Formula & Symmetry & System & Theory & Result \\
\hline
Li2MgTi3O8 & R-3m & element: Li & r²SCAN+U & average binding energy Eb of Li in the voids of the host lattice 1.48 eV atom⁻¹; average Li insertion potential vs. Li metal 1.48 V; volumetric strain ΔV/V0 due to filling with Li -0.3 %; incorporated Li content x (atoms/f.u.) 2; ΔE vs. competing phases (Li-filled host) 15 meV atom⁻¹ \\
Gd2MgIrO6 & P2_1/c & - & r²SCAN & ρ_calc 8.89 g/cm3; energy above the convex hull of competing phases 13 meV atom⁻¹; cohesion energy 6.14 eV atom⁻¹ \\
strontium metaphosphate & Pc & - & r²SCAN & electronic part of the relative permittivity at the r²SCAN level 2.54 \\
Ta2Si3Te & Cmcm & - & r²SCAN+rVV10 & formation enthalpy -0.36 eV atom⁻¹ \\
Li3ScBr6 & C2/m & - & r²SCAN & compression modulus 18 GPa \\
Fe2Hf3Ta2O13 & C2/m & - & GGA-PBE & ρ_calc 7.50 g/cm3; energy above the convex hull of competing phases 98 meV atom⁻¹; cohesion energy 6.97 eV atom⁻¹ \\
TiVW2C4 & P-3m1 & - & r²SCAN & total magnetic moment per atom 0.11 μB per atom \\
Ca7Mg & Im-3m & - & r²SCAN & ρ_calc 1.58 g/cm3; energy above the convex hull of competing phases 52 meV atom⁻¹; cohesion energy 2.01 eV atom⁻¹; N(EF) 1.12 per eV per atom \\
Sr2CoO2Cl2 & I4/mmm & element: Co & r²SCAN+U+V & mean U_LR (r2SCAN) 7.00 eV; r2SCAN linear-response inter-site V averaged over the ligands 0.84 eV \\
CaFeF5 & C2/c & - & r²SCAN+U & mass loss as F2 in the first decomposition step 10.0 % \\
LiMgMoF6 & Cm & - & r²SCAN+U & ρ_calc 3.92 g/cm3; energy above the convex hull of competing phases 75 meV atom⁻¹ \\
TlVMo3S8 & P6_3/mmc & - & r²SCAN+rVV10 & formation enthalpy -0.96 eV atom⁻¹ \\